| crystal | space group | method | result | experiment |
|---|---|---|---|---|
| Nb4WC5 | R-3m | DFT (PBEsol) | mean density of states in a window of roughly ±0.2 eV centred on EF 0.440 states/eV per atom | - |
| BeSiN2 | P-6m2 | DFT-LDA | mean density of states in a window of roughly ±0.2 eV centred on EF 0.104 states/eV per atom | - |
| Ni | Im-3m | DFT (PBEsol) | mean density of states in a window of roughly ±0.2 eV centred on EF 1.808 states/eV per atom; mean magnitude of the group velocity on the Fermi surface 2.517 10⁵ m/s; spin polarization near the Fermi level -57.61 %; largest atomic spin magnetic moment 0.554 μ_B | Ni (fcc, Fm-3m): ordered moment 0.6 μB (for Ni, 0 K, neutron diffraction) |
| YIn2GaP4 | Pmm2 | r2SCAN meta-GGA | mean density of states in a window of roughly ±0.2 eV centred on EF 0.424 states/eV per atom | - |